{"formula": "Ag2Ga2GeO6", "sg": "C2/m", "xc": "r²SCAN", "average electron effective mass [m0]": 0.40}
{"formula": "CoFCl", "sg": "P21/m", "xc": "rVV10", "remark": "doubtful", "average electron effective mass [m0]": 5.55}
{"formula": "InGa3P2As2", "sg": "Cm", "xc": "HSE", "average electron effective mass [m0]": 0.10}
{"formula": "ZrSnGe2Si4O16", "sg": "Cm", "xc": "GGA-PBEsol", "average electron effective mass [m0]": 0.43}
{"formula": "LiSnPbCl5", "sg": "P1", "xc": "GGA-PBEsol", "average electron effective mass [m0]": 0.68}
{"formula": "Mg3CdSn2O8", "sg": "Pm", "xc": "GGA-PBEsol", "average electron effective mass [m0]": 0.27}
{"formula": "MgZn5STe5", "sg": "Pm", "xc": "r²SCAN", "average electron effective mass [m0]": 0.18}
{"formula": "PoSbBr", "sg": "P3m1", "xc": "TASK", "average electron effective mass [m0]": 0.15}
{"formula": "Mo2S2SeTe", "sg": "Pm", "case": "sheet, 2 layers", "xc": "rVV10", "average electron effective mass [m0]": 0.62}
{"formula": "SrScAgTe3", "sg": "P21/m", "xc": "AM05", "average electron effective mass [m0]": 0.49}
{"formula": "Be2SeTe", "sg": "I-42d", "xc": "WC", "remark": "doubtful", "average electron effective mass [m0]": 0.34}
{"formula": "Sn2GeSi3N8", "sg": "Cc", "xc": "HSE", "average electron effective mass [m0]": 0.39}
{"formula": "CuI2Br", "sg": "P21/m", "xc": "HSE", "average electron effective mass [m0]": 1.78}
{"formula": "CuGa2S3I", "sg": "P1", "xc": "r²SCAN", "average electron effective mass [m0]": 0.23}
{"formula": "BaCrO4", "sg": "Cmcm", "xc": "v2-sregTM", "average electron effective mass [m0]": 1.45}
{"formula": "Rb2NiSb2", "sg": "Cmcm", "xc": "r2SCAN+rVV10", "average electron effective mass [m0]": 0.25}
{"formula": "Mg2TiGeN4", "sg": "Pmn21", "xc": "HSE", "average electron effective mass [m0]": 1.20}
{"formula": "RbVN2", "sg": "I-42d", "xc": "rMS-RPBEl", "average electron effective mass [m0]": 0.29}
{"formula": "KGaPo2", "sg": "I4/mcm", "xc": "WC", "average electron effective mass [m0]": 0.23}
{"formula": "KSrSb", "sg": "P63/mmc", "xc": "HSE", "remark": "doubtful", "average electron effective mass [m0]": 0.17}
{"formula": "Cs4CrSe2S2", "sg": "C2", "xc": "r²SCAN", "remark": "doubtful", "average electron effective mass [m0]": 2.30}
{"formula": "Li2BrI", "sg": "I-42d", "xc": "r²SCAN", "average electron effective mass [m0]": 0.38}
{"formula": "Zr3Pd4P2As2", "sg": "I-42m", "xc": "rSCAN", "average electron effective mass [m0]": 0.51}
{"formula": "LiCdPSe4", "sg": "I-4", "xc": "rVV10", "remark": "doubtful", "average electron effective mass [m0]": 1.23}